Calculated properties

At the LDA level, substitutional S on the O site (site 4 of 11) in Ca5Ge3O11 in P-1, #2 (1/22 substitution) shows a theoretical widest gap in the density of states around EF of 3.394 eV and a theoretical HOMO-LUMO energy gap ΔEHL of 3.394 eV.